DFT results

melt-quenched amorphous InGaZnO4 (quench rate 3 K/ps), O atom (bonded to 1 In, 1 Ga and 1 Zn; to 2 In, 1 Ga and 1 Zn without the defect; 2.50 Å from the defect) at an O vacancy (charge +2; the missing O was bonded to 1 In, 1 Ga and 2 Zn; nearest metals Zn at 1.8 Å, Zn at 1.8 Å, Ga at 2.7 Å, In at 3.0 Å and Zn at 3.0 Å)
functional: r2SCAN
remark: such values missed their lab check; a learned potential made the glass; includes a lasting rearrangement of the glass; the sign means little, as η is near 1
¹⁷O quadrupolar coupling constant C_Q: 4.06 MHz
η (EFG): 0.95